Calculated properties

According to r2SCAN, BrCMgSc in No. 186 has a net magnetization of 0.00 μ_B/atom.

At the r2SCAN+rVV10 level, RbMnP in P4/nmm shows a volume of 24.1 Å³/atom.

According to r2SCAN+rVV10, AgMnVSe4 in Imma has a net magnetization of 0.72 μ_B/atom.

According to r2SCAN+U, NiFe3O5F in P21 has a highest magnetic moment on any atom of 3.89 μB, a magnetic polarization J of 0.00 T and an energy of the lowest non-ferromagnetic order relative to the ferromagnetic state of -200 meV per magnetic atom.

According to r2SCAN, the (112) surface of TaIrSi in Pnma has an electron work function of 4.71 eV.

At the r2SCAN+U level, Zn4TiO5 in Cmc21 shows an E_form of -1.98 eV atom⁻¹.

At the PBEsol level, the (3 1 0) surface plane of Al₃MnTi₄ in No. 123 shows a specific surface energy of 2.10 J/m2.

According to r2SCAN, In₃O₆Y in No. 14 has a volume of 13.0 Å³/atom.

At the r2SCAN level, Ba₃O₁₂Ta₄ in No. 123 shows a net magnetization of 0.00 μ_B/atom.

According to r2SCAN+U, BMgNiO₄ in No. 62 has a volume of 9.2 Å³/atom.

At the PBEsol+DMFT at 600 K with a fixed double counting level, NiPt₂V in No. 139 (double counting: fixed, kelvin: 600) shows a minimum of the magnetic-ion character at the VBM and at the CBM (DMFT, 0 if gapless or if the gap is set by a wide band) of 0.00 %.

According to r2SCAN, In2Sn3Si2 in P1 has a decomposition energy (negative if stable) of 62 meV/atom, a cohesive energy per atom of 3.35 eV atom⁻¹ and a DOS at the Fermi level of 0.20 per eV per atom.

At the r2SCAN+rVV10 level, Cu₂HgO₄ in No. 131 shows an E_form of -0.42 eV atom⁻¹.

At the PBEsol level, BIn₂ in No. 2 shows an E_form of 0.09 eV atom⁻¹.

At the r2SCAN+D4 level, HgSbSe in No. 166 shows a volume of 30.0 Å³/atom.

According to r2SCAN, CaO₃Re in No. 12 (spin-unpolarized) has a volumetric mass density of 6.60 g/cm^3 and a cohesive energy per atom of 5.98 eV atom⁻¹.

At the r2SCAN level, the (11-20) surface of Cu4Ti3O8 in R-3m (remark: may be polar) shows a specific surface energy of 0.89 J/m2.

At the r2SCAN+U+rVV10 level, Co₂F₂MgO₁₀Si₄ in No. 1 shows an E_form of -2.82 eV atom⁻¹.

According to PBEsol+DMFT at 600 K with a fixed double counting, MnMoZr in No. 74 (double counting: fixed, kelvin: 600) has a minimum of the magnetic-ion character at the VBM and at the CBM (DMFT, 0 if gapless or if the gap is set by a wide band) of 0.00 %.

According to r2SCAN, the (1 1 3̄) surface plane of Cs₅Ge₂S₆Te in No. 12 has a specific surface energy of 0.13 J/m2.

At the r2SCAN+rVV10 level, GaHfO₆Sb in No. 150 shows a net magnetization of 0.00 μ_B/atom.

According to r2SCAN+rVV10, Ac₃BiTe₃ in No. 161 has an E_form of -1.77 eV atom⁻¹.

According to r2SCAN, the (001) surface of Mn2Ir3Al2 in I4/mmm has a specific surface energy of 1.40 J/m2.

At the PET-MAD, harmonic, on a structure that the potential relaxed and DFT didn't level, Cd₂Cu₂O₅ in No. 33 shows a lowest Γ-point optical phonon frequency from a machine-learned potential (negative if imaginary) of 39 1/cm, a maximum phonon frequency at Γ from a machine-learned interatomic potential (no NAC) of 665 1/cm, a lowest phonon frequency at cell-doubling wavevectors from a machine-learning potential (negative if imaginary) of 24 1/cm, a frequency of the most unstable phonon mode with a machine-learned interatomic potential (negative, or 0 if all modes are stable) of 0 1/cm, an upper limit of the phonon spectrum predicted by an ML potential of 665 1/cm and an average phonon frequency from a machine-learning interatomic potential of 330 1/cm.